At the PET-OMAD-S (machine-learned potential) level, GaSnBi [I4mm] (-0.5% biaxial strain in the (100) plane) shows a volume of 25 Å³/atom.
According to r2SCAN, monoclinic BiTeSe3 [No. 11] (under an applied pressure of 2 GPa) has a N(E) within ~0.2 eV of EF of 0.301 states/eV per atom.